Computed values

When a neutral Ir vacancy in Fr3IrF6 (Fm-3m) (40-atom cell) is calculated with DFT (PBEsol), the total spin magnetic moment of the cell is 3 μB and the maximum local spin moment is 0.555 μB.
We ran optPBE-vdW on the (10-10) surface of FeB2 (P63/mmc) (7.2 Å film) (remark: doubtful: it includes the strain energy of another functional's geometry) and found that its surface energy σ is 2.49 J/m^2.